Calculated properties

## Ni8P (space group I4/mmm)
DFT-PBEsol results
ΔEf: -0.16 eV atom⁻¹

## Al2CuRu3(10-10) surface (space group P-3m1), 10.9 Å film
DFT-r2SCAN results
⟨dNN⟩: 2.476 angstrom
film thickness (nucleus to nucleus): 9.523 angstrom
smallest interatomic separation: 2.406 angstrom

## GaNiV(11-20) surface (space group P6_3/mmc), 6.2 Å film
HSEsol+SOC results
remark: doubtful: it includes the strain energy of another functional's geometry
surface energy γ: 2.19 J/m^2

## CuSnSb (space group P3m1)
DFT-HSE06 results
remark: doubtful: it includes the strain energy of another functional's geometry
ΔEf: 0.11 eV atom⁻¹